DFT results

Task: estimate the DFT (PBEsol) result for In (space group I4/mmm) (body-centred tetragonal structure, in shear on (011) along [100], other stresses relaxed) (remark: the same calculation in r2SCAN missed its lab check; in r2SCAN the structure is unstable, or nearly so, even before it's strained; so low a stress is rough, and there may be a later peak; the functionals may not fail in the same way; earlier instabilities weren't tested; the crystal gives way abruptly).
Answer: ideal shear strength (first maximum of the true stress) 0.14 GPa